Computed values

NaY2AgSe4 (space group P2/m) was studied in DD-r2SCANH, where its computed smallest direct gap equals 3.290 eV.
Within HSE06, AuLaSn (space group P6_3mc, #186) is found to have a softest optical mode frequency at q = 0 (negative if unstable) of 53.76 cm-1.